formula & case & method & remark & mean bond length ⟨r⟩ of the stretching bonds [angstrom] \\
\hline
α-cristobalite SiO2(101) with 4.9 single silanols per nm² & band of the antisymmetric Ru-C stretch of C bonded to O and Ru (mixed with the torsion of OH bonded to Si; one mode per cell) at the reacting site after the step Ru(chd)(CO)3 → Ru(chd)(CO)2* + CO (chd = 1,3-cyclohexadiene), 1.6 nm² cell & DFT (PBEsol) & the product may have lower forms & 1.852 \\